compound, space group, method, minimum Ni–neighbor distance d_min [Å]
NiP2, P21/c, r2SCAN meta-GGA, 2.170